Calculations on an O atom (bonded to 1 In and 2 Ga; 1.59 Å from the defect) at interstitial H (charge -1; as a hydroxyl; nearest metals Ga at 2.5 Å, Ga at 2.6 Å, Ga at 2.6 Å, In at 2.7 Å and Ga at 3.4 Å) in a-InGaZnO (In:Ga:Zn = 1:2:1) with DFT (r2SCAN) (remark: such values missed their lab check; a learned potential made the glass; metals trap two of the electrons, and in HSE06 such forms are almost never as stable as charge +1; includes a lasting rearrangement of the glass) yield a quadrupole coupling C_Q of ¹⁷O of 3.35 MHz and a field-gradient asymmetry η of 0.86.
Calculations on an O atom (bonded to 2 Ga and 1 Zn; 3.69 Å from the defect) at interstitial H (charge +1; as a hydroxyl; nearest metals Ga at 2.5 Å, In at 2.7 Å, Zn at 3.0 Å, In at 3.2 Å and Ga at 3.6 Å) in a-InGaZnO₄ cooled at a rate of 270 × 10¹² K/s with LAK on r2SCAN geometries (remark: such values missed their lab check; a learned potential made the glass) yield a quadrupole coupling C_Q of ¹⁷O of 4.32 MHz.